stepped Cl-covered Si(001)-(2×1) with SB steps of the rebonded type, reaction SiH3(g) + Cl* → SiH3Cl(g) (abstraction by a radical) at a surface Si atom that is rebonded to a step, 4.73 nm² cell by rev-vdW-DF2//r2SCAN+rVV10 (remark: not checked against measurements; an electron probably moves on adsorption; the surface has already gained unpaired spins) => adsorption energy before reaction (negative if bound) -0.85 eV
fluorine-covered α-cristobalite SiO₂(101) at 4.9 F atoms/nm², etch step (*O)SiF3 + FNO(g) → *ONO + SiF4(g) (FNO breaking the last Si-O back bond; once the site has reacted with 2 HF), 1.63 nm² cell by HSE06-D3(BJ)//r2SCAN+rVV10 with a ωB97M-V cluster correction (remark: not checked against measurements) => adsorption energy before reaction (negative if bound) -0.43 eV, reaction energy (from the separated reactants to the separated products) 0.06 eV, reaction energy (from the separated reactants to the adsorbed products, before desorption) -0.17 eV, desorption energy of the gaseous product 0.23 eV